B19 AuTi martensite (+1.5% biaxial strain in the (001) plane, other dimensions held) was studied in r2SCAN, where its mean distance to the nearest neighbour equals 2.867 Å, its shortest distance from Au to its first shell of neighbours equals 2.867 Å and its longest distance from Au to its first shell of neighbours equals 3.006 Å. Within r2SCAN, SrAgSi3 in I4mm (+2.4% biaxial strain in the (110) plane, other dimensions held) is found to have a mean distance to the nearest neighbour of 2.723 Å, a shortest distance from Ag to its first shell of neighbours of 2.606 Å and a longest distance from Ag to its first shell of neighbours of 2.628 Å. Al3PdIr2 in P4/mmm (on the lattice of Ir2PdGa3) was studied in r2SCAN, where its mean distance to the nearest neighbour equals 2.627 Å and its mean distance from the Al site to its first shell of neighbours equals 2.762 Å. Mo4S3SeTe4 in P3m1 (+1.6% biaxial strain in the (0001) plane, other dimensions held) was studied in r2SCAN+rVV10, where its mean distance to the nearest neighbour equals 2.591 Å, its shortest distance from S to its first shell of neighbours equals 2.461 Å and its longest distance from S to its first shell of neighbours equals 2.468 Å.